| crystal | space group | system | method | remark | result |
|---|---|---|---|---|---|
| ZnCd$_{2}$SSe$_{2}$ | I-4m2 | (100) surface plane, 8.4 Å slab | HSE06@PBE | - | ionization potential 6.34 eV |
| Ti$_{3}$LiS$_{6}$ | P-3m1 | neutral Ti vacancy (site 1 of 2), 30-atom simulation cell, with respect to the elemental phases | AM05 | doubtful: it includes the strain energy of another functional's geometry | defect formation energy 7.57 eV |
| MoHfN$_{2}$ | P-6m2 | - | DFT (PBEsol) | - | density of states within about 0.2 eV of the Fermi level 0.283 states/eV per atom; mean Fermi velocity 2.382 10⁵ m/s; shear modulus (Hill average) 196.4 GPa; Young's modulus (Hill average) 487.7 GPa; elastic constant C11 550.6 GPa; elastic constant C12 182.1 GPa |
| ordered Sc$_{0.5}$In$_{0.5}$N | R-3m | (11-20) surface plane, 8.1 Å slab | DFT (PBE) | doubtful: it includes the strain energy of another functional's geometry | surface energy 1.97 J/m² |
| Cu$_{2}$NiCo$_{3}$ | C2/m | (100) surface plane, 8.3 Å slab | DFT (PBEsol) | - | density of states within about 0.2 eV of the Fermi level 1.357 states/eV per atom; spin polarisation near the Fermi level -74.74 %; largest spin moment on one atom 1.741 μB |
| Al$_{4}$Cu$_{3}$Ni | P4/mmm | In incorporated on the Al sublattice (14-fold site), doped with 12.5% indium | DFT (PBEsol) | - | lattice constant a 2.996 Å; lattice constant c 11.61 Å; mean distance from the doped site to its 14 nearest neighbours 2.797 Å; change in volume per atom 3.705 % |
| CuAu | P-6m2 | (11-20) surface plane, 8.6 Å slab | DFT (PBEsol) | - | density of states within about 0.2 eV of the Fermi level 0.342 states/eV per atom |
| ordered Hf$_{0.5}$Zr$_{0.5}$Se$_{2}$ | C2/m | - | PBE+D3(BJ) | - | energy of formation -1.34 eV per atom |